Computed values

When orthorhombic Cr2PtCs2S4 in Cmme is calculated with DFT (PBE), the cell volume per atom is 27.9 Å3/atom. When InPaO4 in P2/c is calculated with r2SCAN+rVV10, the mass per unit volume is 8.95 g/cm³, the decomposition energy (negative if stable) is 0 meV per atom and the cohesion energy is 6.55 eV atom⁻¹.